BaAgPb (space group No. 187) by r2SCAN with spin-orbit coupling → mean spin splitting at the Fermi level in r2SCAN 197 meV
CsZnTaTe4 (space group No. 82) by r²SCAN → net magnetic moment 0.00 μB/atom
MoS2 (space group No. 194) by HSE06+D3 → calculated least direct gap 2.27 eV, density 5.33 g/cm³, energy above competing phases -263 meV/atom; vs observed: density 4.998 g/cm³ (2H1, calculated from cell data, X-ray)
natisite-type Li2TiSiO5 by r²SCAN → electronic permittivity 3.34, lowest optical vibration -28 cm⁻¹, highest vibration at Γ, with the longitudinal shift 1054 cm⁻¹
VOBr (space group Pmmn) by r2SCAN+rVV10 → formation energy -2.00 eV/atom
Ra2BaPt2 (space group No. 166) by r²SCAN → calculated band gap 0.00 eV
S4Cl (space group Imm2) by r2SCAN+rVV10 → formation energy -0.04 eV/atom
ScAl3O3N2 (space group No. 194) by r²SCAN → volume 10.4 Å³/atom
InP3 (space group No. 166) by r²SCAN → density 4.23 g/cm³, cohesive energy 3.28 eV/atom, states at Fermi level 0.10 per eV per atom
L12 TaCo3 (space group Pm-3m) by r²SCAN → largest atomic moment 0.84 μB, magnetisation 0.45 T, size of the spin polarisation at Fermi level 92 %, lead of parallel spins over the best other order 25 meV per magnetic atom
Tl2Ba3I8 (space group No. 62) by r2SCAN+rVV10 → formation energy -1.65 eV/atom
Sb2Br9 (space group No. 164) by r2SCAN+rVV10 → net magnetic moment 0.00 μB/atom
LiLuO2 (space group Pnma) by r²SCAN (remark: without LO-TO splitting) → highest zone-center phonon frequency 681 cm-1
Ba3Si2S (space group No. 65) by r²SCAN → net magnetic moment 0.00 μB/atom
RbHSe (space group No. 26) by r2SCAN+rVV10 → change of the mean refractive index with pressure 42.57 10⁻³ per GPa, largest stress-optic coefficient 19.6 per TPa, largest acousto-optic figure of merit for longitudinal sound 66.66 10⁻¹⁵ s³/kg, largest Brillouin figure n⁷p²/ρv 925.2 10⁻⁹ m² s/kg
Pt3B (space group No. 8) by LDA → depth of absorption at 30.4 nm by TDDFT 10.2 nm, depth of absorption at 58.4 nm by TDDFT 4.8 nm, reflectance at 30.4 nm by TDDFT 2.69 %, reflectance at 58.4 nm by TDDFT 23.5 %